Computed values

PBEsol gives Mo$_2$CuBe$_3$ (R$\bar{3}$m, no. 166) an Allen–Dynes logarithmic average frequency of 34.1 meV, an intrinsic London penetration depth of 48 nm, a superconducting coherence length in the clean limit of 672 nm and an electron–phonon coupling constant times mean square phonon energy of 727 meV². PBEsol predicts that V$_3$Re$_4$Si (Im$\bar{3}$m, no. 229) has an Allen–Dynes logarithmic average frequency of 21.9 meV and an electron–phonon coupling constant times mean square phonon energy of 191 meV². PBEsol gives CsCl-type RuSi (Pm-3m) an Allen–Dynes logarithmic average frequency of 19.6 meV and an electron–phonon coupling constant times mean square phonon energy of 96 meV². PBEsol gives La$_2$N (I4$_1$/amd, no. 141) an Allen–Dynes logarithmic average frequency of 12.5 meV, an intrinsic London penetration depth of 61 nm, a superconducting coherence length in the clean limit of 71 nm, a relative width of the superconducting gap distribution on the Fermi surface of 41 % and an electron–phonon coupling constant times mean square phonon energy of 259 meV². PBEsol gives CaRhGe$_2$ (Cmcm, no. 63) an Allen–Dynes logarithmic average frequency of 9.2 meV, an intrinsic London penetration depth of 55 nm, a superconducting coherence length in the clean limit of 116 nm, a relative width of the superconducting gap distribution on the Fermi surface of 28 % and an electron–phonon coupling constant times mean square phonon energy of 138 meV². PBEsol predicts that MoH$_2$ (Fm$\bar{3}$m, no. 225) has an Allen–Dynes logarithmic average frequency of 19.3 meV, an intrinsic London penetration depth of 36 nm, a superconducting coherence length in the clean limit of 45 nm, a relative width of the superconducting gap distribution on the Fermi surface of 38 % and an electron–phonon coupling constant times mean square phonon energy of 1493 meV². PBEsol predicts that BaPtAs (P-6m2) has an Allen–Dynes logarithmic average frequency of 8.2 meV, an intrinsic London penetration depth of 64 nm, a superconducting coherence length in the clean limit of 66 nm, a relative width of the superconducting gap distribution on the Fermi surface of 51 % and an electron–phonon coupling constant times mean square phonon energy of 96 meV². PBEsol gives Hf$_2$O (P$\bar{3}$m1, no. 164) an Allen–Dynes logarithmic average frequency of 21.0 meV and an electron–phonon coupling constant times mean square phonon energy of 254 meV². PBEsol gives LiMg$_2$Tl (Fm$\bar{3}$m, no. 225) an Allen–Dynes logarithmic average frequency of 6.5 meV, an intrinsic London penetration depth of 54 nm, a superconducting coherence length in the clean limit of 1061 nm and an electron–phonon coupling constant times mean square phonon energy of 106 meV². PBEsol gives TlInPb$_2$ (P4/mmm, no. 123) an Allen–Dynes logarithmic average frequency of 4.8 meV, an intrinsic London penetration depth of 34 nm, a superconducting coherence length in the clean limit of 207 nm, a relative width of the superconducting gap distribution on the Fermi surface of 30 % and an electron–phonon coupling constant times mean square phonon energy of 39 meV². PBEsol gives NaCl-type ThSb an Allen–Dynes logarithmic average frequency of 9.6 meV and an electron–phonon coupling constant times mean square phonon energy of 39 meV². PBEsol gives LaPdH$_3$ (Pm$\bar{3}$m, no. 221) an Allen–Dynes logarithmic average frequency of 19.8 meV and an electron–phonon coupling constant times mean square phonon energy of 833 meV².